Computed values

We ran GGA-PBE on Cs5GdO4 in C2, No. 5 and found that its formation energy is -1.60 eV/atom.